Substitutional silicon on the germanium site (SiGe) in monoclinic CaGeP2O8 in C2/c, monoclinic (1-in-4 replacement) was studied in r2SCAN, where its substitutional energy equals -3.12 eV.
Substitutional arsenic on the nitrogen site (AsN) (site 1 of 3) in orthorhombic Mg2LaTaN4 (magnesium lanthanum tantalum nitride) in Pmn21, orthorhombic (1-in-16 replacement) was studied in DD-r2SCANH, where its calculated largest energy gap near the Fermi level equals 3.656 eV and its calculated energy gap between occupied and unoccupied states equals 3.656 eV.
Within PBEsol, Zr5TiZn4 in P4/mmm is found to have an enthalpy of formation of -0.22 eV atom⁻¹.
Within r2SCAN+D3(BJ), the (0 1 0) orthorhombic intermetallic BaIr2Sn2 surface in Fddd, orthorhombic (film 5.8 angstroms in thickness) is found to have a work function of 3.74 eV.